Formula & Symmetry & Case & Method & Hole mass (harmonic mean over directions) [m_e] & Energy relative to the unstrained cell [meV/atom] & Mean in-plane stress, positive in tension [GPa] \\
\hline
BaAlSiH & P3m1 & -0.5% biaxial strain in the (0001) plane & PBE & 0.713 & 0.499 & -0.706 \\